| formula | space group | system | functional | result |
|---|---|---|---|---|
| ordered TlI₀.₅Cl₀.₅ | Fm3̄m | temperature: 300 | PET-OMAD, anharmonic (SCPH) (on a structure that the potential relaxed and DFT didn't) | minimum static SCPH frequency in the supercell at room temperature with a machine-learning interatomic potential 8 cm^-1; static-limit frequency of the lowest-lying mode that doubles the unit cell, from SCPH at room temperature with a machine-learned force field 18 cm^-1; degree of anharmonicity σ at room temperature from SCPH with a machine-learning potential 0.58; vibrational free energy at room temperature from SCPH with a machine-learned potential -116.7 meV/atom; onset temperature of phonon stability (SCPH, ML potential) 0.0 K |
| Si | Fd3̄m | temperature: 300 | PET-OMAD, anharmonic (SCPH), on a structure that the potential relaxed and DFT didn't | minimum static SCPH frequency in the supercell at room temperature with a machine-learning interatomic potential 78 cm^-1; static-limit frequency of the lowest-lying mode that doubles the unit cell, from SCPH at room temperature with a machine-learned force field 95 cm^-1; anharmonicity score σ^A with quantum zero-point fluctuations at room temperature from SCPH using an MLIP 0.17; vibrational free energy at room temperature from SCPH with a machine-learned potential 31.5 meV/atom; onset temperature of phonon stability (SCPH, ML potential) 0.0 K; anharmonicity measure σ^A at room temperature without zero-point motion (SCPH, machine-learned potential) 0.16 |